Calculated properties

## atomic Br adsorbed on Mo(321)
detailed balance with unit sticking on RPBE//rev-vdW-DF2 results
remark: the same calculation in rev-vdW-DF2 missed its lab check on binding energies
log10 of the desorption rate constant in s⁻¹ at 200 °C: -25.9
log10 of the desorption rate constant in s⁻¹ at 300 °C: -18.9
log10 of the desorption rate constant in s⁻¹ at 400 °C: -14.0

## WI4 adsorbed on W(110)
detailed balance with unit sticking on rev-vdW-DF2 results
remark: this method missed its lab check on binding energies; some starts fell apart, so it may be short-lived
log10 of the desorption rate constant in s⁻¹ at 200 °C: -57.8
log10 of the desorption rate constant in s⁻¹ at 300 °C: -44.5
log10 of the desorption rate constant in s⁻¹ at 400 °C: -35.2

## C$_{2}$H$_{2}$(ads) on Al$_{3}$Ta(110) with Al termination
detailed balance with unit sticking on rev-vdW-DF2 results
remark: this method missed its lab check on binding energies
log10 of the desorption rate constant in s⁻¹ at 200 °C: -1.4
log10 of the desorption rate constant in s⁻¹ at 300 °C: 1.8
log10 of the desorption rate constant in s⁻¹ at 400 °C: 4.0

## CH$_{3}$CN/Co(0001) adsorption system
detailed balance with unit sticking on r2SCAN+rVV10//rev-vdW-DF2 results
remark: the same calculation in rev-vdW-DF2 missed its lab check on binding energies
log10 of the desorption rate constant in s⁻¹ at 200 °C: -3.4
log10 of the desorption rate constant in s⁻¹ at 300 °C: 0.1
log10 of the desorption rate constant in s⁻¹ at 400 °C: 2.5

## SiClF$_{3}$ adsorbed at the (011) face of PtSi with Si termination (axis convention b < a < c)
detailed balance with unit sticking on r2SCAN+rVV10//rev-vdW-DF2 results
remark: the same calculation in rev-vdW-DF2 missed its lab check on binding energies
log10 of the desorption rate constant in s⁻¹ at 200 °C: 12.8
log10 of the desorption rate constant in s⁻¹ at 300 °C: 13.2
log10 of the desorption rate constant in s⁻¹ at 400 °C: 13.4

## CH(CH$_{3}$)CH$_{2}$CH$_{2}$CH$_{2}$CH$_{2}$ ring adsorbed on Rh(111)
detailed balance with unit sticking on optB88-vdW//rev-vdW-DF2 results
remark: the same calculation in rev-vdW-DF2 missed its lab check on binding energies
log10 of the desorption rate constant in s⁻¹ at 200 °C: 7.2
log10 of the desorption rate constant in s⁻¹ at 300 °C: 8.8
log10 of the desorption rate constant in s⁻¹ at 400 °C: 9.9

## atomic F adsorbed on Al-terminated RuAl(100)
detailed balance with unit sticking on rev-vdW-DF2 results
remark: this method missed its lab check on binding energies
log10 of the desorption rate constant in s⁻¹ at 200 °C: -48.3
log10 of the desorption rate constant in s⁻¹ at 300 °C: -37.4
log10 of the desorption rate constant in s⁻¹ at 400 °C: -29.7

## chd adsorbed on N/Ti-terminated TiN(100), chd: 1,3-cyclohexadiene
detailed balance with unit sticking on r2SCAN+rVV10//rev-vdW-DF2 results
remark: the same calculation in rev-vdW-DF2 missed its lab check on binding energies
log10 of the desorption rate constant in s⁻¹ at 200 °C: 6.9
log10 of the desorption rate constant in s⁻¹ at 300 °C: 8.6
log10 of the desorption rate constant in s⁻¹ at 400 °C: 9.7

## Si$_{2}$Cl$_{6}$ adsorbate on a Ni/Si-terminated NiSi(010) slab (bulk axes b < a < c)
detailed balance with unit sticking on r2SCAN+rVV10//rev-vdW-DF2 results
remark: the same calculation in rev-vdW-DF2 missed its lab check on binding energies
log10 of the desorption rate constant in s⁻¹ at 200 °C: 10.8
log10 of the desorption rate constant in s⁻¹ at 300 °C: 11.8
log10 of the desorption rate constant in s⁻¹ at 400 °C: 12.5

## TiF4 adsorbed on Si-terminated C54-TiSi2(111)
detailed balance with unit sticking on r2SCAN+rVV10//rev-vdW-DF2 results
remark: the same calculation in rev-vdW-DF2 missed its lab check on binding energies
log10 of the desorption rate constant in s⁻¹ at 200 °C: 12.4
log10 of the desorption rate constant in s⁻¹ at 300 °C: 12.8
log10 of the desorption rate constant in s⁻¹ at 400 °C: 13.0

## Al(CH3CH(CH2)CH3)2(N(CH3)2) adsorbed on Al-terminated γ-TiAl(110)
detailed balance with unit sticking on r2SCAN+rVV10//rev-vdW-DF2 results
remark: the same calculation in rev-vdW-DF2 missed its lab check on binding energies; the slab's lower magnetic state isn't used
log10 of the desorption rate constant in s⁻¹ at 200 °C: -0.6
log10 of the desorption rate constant in s⁻¹ at 300 °C: 2.9
log10 of the desorption rate constant in s⁻¹ at 400 °C: 5.4

## P(CH3)3 adsorbed on Cu(111)
detailed balance with unit sticking on r2SCAN+rVV10//rev-vdW-DF2 results
remark: the same calculation in rev-vdW-DF2 missed its lab check on binding energies
log10 of the desorption rate constant in s⁻¹ at 200 °C: -1.5
log10 of the desorption rate constant in s⁻¹ at 300 °C: 1.5
log10 of the desorption rate constant in s⁻¹ at 400 °C: 3.7

## adsorbed CH$_{3}$NCH$_{2}$ on Si-terminated tetragonal WSi$_{2}$(112)
detailed balance with unit sticking on optB88-vdW//rev-vdW-DF2 results
remark: the same calculation in rev-vdW-DF2 missed its lab check on binding energies; the surface itself rearranges
log10 of the desorption rate constant in s⁻¹ at 200 °C: -0.4
log10 of the desorption rate constant in s⁻¹ at 300 °C: 2.8
log10 of the desorption rate constant in s⁻¹ at 400 °C: 5.0

## atomic Cl adsorbed on Mo/Si-terminated tetragonal MoSi2(110)
detailed balance with unit sticking on rev-vdW-DF2 results
remark: this method missed its lab check on binding energies
log10 of the desorption rate constant in s⁻¹ at 200 °C: -25.3
log10 of the desorption rate constant in s⁻¹ at 300 °C: -18.4
log10 of the desorption rate constant in s⁻¹ at 400 °C: -13.6

## CH$_{3}$CH$_{2}$CH$_{2}$CH$_{3}$/Ru(10$\bar{1}$5) adsorption system
detailed balance with unit sticking on rev-vdW-DF2 results
remark: this method missed its lab check on binding energies
log10 of the desorption rate constant in s⁻¹ at 200 °C: 7.8
log10 of the desorption rate constant in s⁻¹ at 300 °C: 9.2
log10 of the desorption rate constant in s⁻¹ at 400 °C: 10.2

## CO(ads) on Mo$_{3}$Si(110) with Si termination
detailed balance with unit sticking on RPBE//rev-vdW-DF2 results
remark: the same calculation in rev-vdW-DF2 missed its lab check on binding energies
log10 of the desorption rate constant in s⁻¹ at 200 °C: 2.7
log10 of the desorption rate constant in s⁻¹ at 300 °C: 4.9
log10 of the desorption rate constant in s⁻¹ at 400 °C: 6.5

## atomic chlorine adsorbed on CoAl(110) exposing both Al and Co atoms
detailed balance with unit sticking on RPBE//rev-vdW-DF2 results
remark: the same calculation in rev-vdW-DF2 missed its lab check on binding energies
log10 of the desorption rate constant in s⁻¹ at 200 °C: -19.6
log10 of the desorption rate constant in s⁻¹ at 300 °C: -13.7
log10 of the desorption rate constant in s⁻¹ at 400 °C: -9.5

## EtCpH adsorbed on Al/Ir-terminated IrAl(110), EtCpH: 1-ethylcyclopentadiene
detailed balance with unit sticking on r2SCAN+rVV10//rev-vdW-DF2 results
remark: the same calculation in rev-vdW-DF2 missed its lab check on binding energies
log10 of the desorption rate constant in s⁻¹ at 200 °C: -6.4
log10 of the desorption rate constant in s⁻¹ at 300 °C: -1.9
log10 of the desorption rate constant in s⁻¹ at 400 °C: 1.1

## NO/Pt(111) adsorption system
detailed balance with unit sticking on RPBE//rev-vdW-DF2 results
remark: the same calculation in rev-vdW-DF2 missed its lab check on binding energies
log10 of the desorption rate constant in s⁻¹ at 200 °C: 2.9
log10 of the desorption rate constant in s⁻¹ at 300 °C: 5.3
log10 of the desorption rate constant in s⁻¹ at 400 °C: 6.9

## CH2NH adsorbed on Si-terminated ZrSi2(021) (axes c < a < b)
detailed balance with unit sticking on r2SCAN+rVV10//rev-vdW-DF2 results
remark: the same calculation in rev-vdW-DF2 missed its lab check on binding energies
log10 of the desorption rate constant in s⁻¹ at 200 °C: -4.1
log10 of the desorption rate constant in s⁻¹ at 300 °C: -0.3
log10 of the desorption rate constant in s⁻¹ at 400 °C: 2.4

## Al(N(CH3)2)2(EtCp) adsorbed on Al/Ni-terminated NiAl(110)
detailed balance with unit sticking on optB88-vdW//rev-vdW-DF2 results
remark: the same calculation in rev-vdW-DF2 missed its lab check on binding energies
log10 of the desorption rate constant in s⁻¹ at 200 °C: -7.0
log10 of the desorption rate constant in s⁻¹ at 300 °C: -2.1
log10 of the desorption rate constant in s⁻¹ at 400 °C: 1.3

## Ta(N(CH3)2)5 adsorbed on N-terminated ε-TaN(10-11)
detailed balance with unit sticking on optB88-vdW//rev-vdW-DF2 results
remark: the same calculation in rev-vdW-DF2 missed its lab check on binding energies; some starts fell apart, so it may be short-lived
log10 of the desorption rate constant in s⁻¹ at 200 °C: -6.3
log10 of the desorption rate constant in s⁻¹ at 300 °C: -1.1
log10 of the desorption rate constant in s⁻¹ at 400 °C: 2.4

## CH2CO adsorbed on Ir(111)
detailed balance with unit sticking on optB88-vdW//rev-vdW-DF2 results
remark: the same calculation in rev-vdW-DF2 missed its lab check on binding energies
log10 of the desorption rate constant in s⁻¹ at 200 °C: 0.4
log10 of the desorption rate constant in s⁻¹ at 300 °C: 3.5
log10 of the desorption rate constant in s⁻¹ at 400 °C: 5.6

## HN(CH$_{3}$)$_{2}$ on Si-terminated MnP-type RhSi(011), axes b < a < c
detailed balance with unit sticking on rev-vdW-DF2 results
remark: this method missed its lab check on binding energies
log10 of the desorption rate constant in s⁻¹ at 200 °C: 1.0
log10 of the desorption rate constant in s⁻¹ at 300 °C: 3.7
log10 of the desorption rate constant in s⁻¹ at 400 °C: 5.6

## SiF2 adsorbed on Ru/Si-terminated CsCl-type RuSi(110)
detailed balance with unit sticking on r2SCAN+rVV10//rev-vdW-DF2 results
remark: the same calculation in rev-vdW-DF2 missed its lab check on binding energies
log10 of the desorption rate constant in s⁻¹ at 200 °C: -11.3
log10 of the desorption rate constant in s⁻¹ at 300 °C: -6.5
log10 of the desorption rate constant in s⁻¹ at 400 °C: -3.1

## AlCpCl2 adsorbed on Al/Sc-terminated Al3Sc(111)
detailed balance with unit sticking on rev-vdW-DF2 results
remark: this method missed its lab check on binding energies; some starts fell apart, so it may be short-lived
log10 of the desorption rate constant in s⁻¹ at 200 °C: -3.2
log10 of the desorption rate constant in s⁻¹ at 300 °C: 0.3
log10 of the desorption rate constant in s⁻¹ at 400 °C: 2.7

## SiCl$_{3}$N(C(CH$_{3}$)(NCH$_{3}$))(CH$_{3}$) adsorbed at the δ-Ni$_{2}$Si(100) facet terminated by nickel atoms (cell edges ordered b < a < c)
detailed balance with unit sticking on r2SCAN+rVV10//rev-vdW-DF2 results
remark: the same calculation in rev-vdW-DF2 missed its lab check on binding energies; a lower, chelated state may have been missed; some starts fell apart, so it may be short-lived
log10 of the desorption rate constant in s⁻¹ at 200 °C: 1.7
log10 of the desorption rate constant in s⁻¹ at 300 °C: 4.8
log10 of the desorption rate constant in s⁻¹ at 400 °C: 6.9

## atomic iodine adsorbed on CoSi(100) exposing both Co and Si atoms
detailed balance with unit sticking on r2SCAN+rVV10//rev-vdW-DF2 results
remark: the same calculation in rev-vdW-DF2 missed its lab check on binding energies; the slab's lower magnetic state isn't used
log10 of the desorption rate constant in s⁻¹ at 200 °C: -15.4
log10 of the desorption rate constant in s⁻¹ at 300 °C: -10.3
log10 of the desorption rate constant in s⁻¹ at 400 °C: -6.7

## SiCl3N(C(CH3)(NCH3))(CH3) adsorbed on Si-terminated IrSi(011) (axes b < a < c)
detailed balance with unit sticking on optB88-vdW//rev-vdW-DF2 results
remark: the same calculation in rev-vdW-DF2 missed its lab check on binding energies; a lower, chelated state may have been missed
log10 of the desorption rate constant in s⁻¹ at 200 °C: 4.4
log10 of the desorption rate constant in s⁻¹ at 300 °C: 7.0
log10 of the desorption rate constant in s⁻¹ at 400 °C: 8.8

## CH$_{2}$CNH(ads) on CoSi$_{2}$(111) with Si termination
detailed balance with unit sticking on rev-vdW-DF2 results
remark: this method missed its lab check on binding energies
log10 of the desorption rate constant in s⁻¹ at 200 °C: -4.0
log10 of the desorption rate constant in s⁻¹ at 300 °C: -0.1
log10 of the desorption rate constant in s⁻¹ at 400 °C: 2.6

## SiH$_{3}$CH$_{2}$CHCH$_{2}$(ads) on NiSi$_{2}$(111) with Si termination
detailed balance with unit sticking on rev-vdW-DF2 results
remark: this method missed its lab check on binding energies
log10 of the desorption rate constant in s⁻¹ at 200 °C: 7.6
log10 of the desorption rate constant in s⁻¹ at 300 °C: 9.4
log10 of the desorption rate constant in s⁻¹ at 400 °C: 10.7

## cyclo[CH2CH2CH2CH2CH2] adsorbed on Si-terminated TaSi2(10-12)
detailed balance with unit sticking on r2SCAN+rVV10//rev-vdW-DF2 results
remark: the same calculation in rev-vdW-DF2 missed its lab check on binding energies
log10 of the desorption rate constant in s⁻¹ at 200 °C: 11.4
log10 of the desorption rate constant in s⁻¹ at 300 °C: 12.0
log10 of the desorption rate constant in s⁻¹ at 400 °C: 12.4